Calculated properties

With rVV10, we obtain for ZrNb2TaS8 in P3m1 (remark: doubtful: two programs disagree under rVV10) an average DOS within approximately ±0.4 eV of the Fermi level of 0.585 states/eV per atom.